Crystal & Symmetry & System & Method & Remark & Result \\
\hline
Mg2PRu2 & No. 12 & - & r2SCAN+D3(BJ)-ATM & - & density of states within about 0.4 eV of the Fermi level 0.332 states/eV per atom \\
C15 Co2Nb & No. 227 & W_Nb center, site fraction 1/8 & MS-B86bl & - & density of states within about 0.4 eV of the Fermi level 1.437 states/eV per atom \\
Fe5Co3B4 & Cm & Zn substituting for Fe (site 4 of 5), 1 in 15 & HISS & - & density of states within about 0.4 eV of the Fermi level 0.234 states/eV per atom; spin polarisation near the Fermi level -8.23 %; net spin moment of the cell 52.94 μB; largest spin moment on one atom 3.200 μB \\
Ba4Ge2O & No. 11 & Sn_Ge center (site 1 of 2), site fraction 1/8 & DFT-PBEsol & - & density of states within about 0.4 eV of the Fermi level 0.395 states/eV per atom \\
SrCo4O8 & R-3m & - & BEEF-vdW & - & density of states within about 0.4 eV of the Fermi level 0.749 states/eV per atom; spin polarisation near the Fermi level -49.16 %; largest spin moment on one atom 0.423 μB \\
Hf3NiSb2Zr3 & No. 157 & - & DFT-PBEsol & - & density of states within about 0.4 eV of the Fermi level 0.722 states/eV per atom \\
In3AsS2 & Immm & neutral S vacancy, 30-atom cell & r2SCAN+SOC & - & density of states within about 0.4 eV of the Fermi level 0.258 states/eV per atom \\
La2O2Sn3Y4 & No. 139 & - & SCAN+rVV10 & doubtful: the average over energy may be far from the value at the Fermi level itself, and can even change the other way & density of states within about 0.4 eV of the Fermi level 0.518 states/eV per atom \\
BHf4N3 & No. 221 & N_i[0] center, simulation box of 32 atoms & optPBE-vdW & - & density of states within about 0.4 eV of the Fermi level 0.252 states/eV per atom \\
La8Ge5Sn & I-4 & As substituting for Ge (site 1 of 2), 1 in 10 & DFT-HSE06 & - & density of states within about 0.4 eV of the Fermi level 0.461 states/eV per atom \\
CaGe2Pd3 & No. 194 & - & MVS & - & density of states within about 0.4 eV of the Fermi level 0.430 states/eV per atom \\
CaIr2Ti2 & No. 139 & - & r2SCAN+SOC & - & density of states within about 0.4 eV of the Fermi level 0.657 states/eV per atom \\